Formula  Space group  Functional  Result
Al₂RhNi  P4/mmm, no. 123  PET-OMat-S (machine-learned potential)  elastic constant C11 290.0 GPa; elastic constant C12 69.87 GPa; elastic constant C13 146.8 GPa; elastic constant C33 234.2 GPa; elastic constant C44 111.2 GPa
Ba2Ni2Pt  P-3m1  PET-OMat-S (machine-learned potential)  elastic constant C11 96.00 GPa; elastic constant C12 38.32 GPa; elastic constant C13 0.22 GPa; elastic constant C33 -0.23 GPa; elastic constant C44 0.21 GPa; highest zone-centre vibration of the computed cell 200.4 cm⁻¹